DFT results

compound; symmetry; method; result
Yb4Bi2O; I4/mmm; PBEsol; electron effective mass m* 0.11 m_0
WPtGe; Pnma; HSE12s+SOC; calculated electronic band gap 0.00 eV